Simulation summary

DFT (r2SCAN) gives NbVC₂ in R-3m a surface energy of the most stable facet and termination in the C-rich limit of 1.42 J/m² and a WF of the most easily formed facet in its most stable termination at the carbon-rich chemical potential limit of 3.94 eV.
r2SCAN+rVV10 gives Nb₄N₅ in I4/m a density of 7.28 g/cm3, an E_hull (compound itself excluded from the hull) of 29 meV atom⁻¹, an atomization energy per atom of 6.97 eV/atom and a DOS at E_F of 0.19 per eV per atom.